Simulation summary

[TeF5(OH)]2− in water, distorted octahedral coordination, spin singlet by ωB97M-V/SMD//B3LYP-D4 with no outer waters => IAO charge on Te 2.25 e, average IAO charge per F ligand -0.74 e, IAO charge on the hydroxide ligand -0.53 e, IAO charge on the most positive H 0.393 e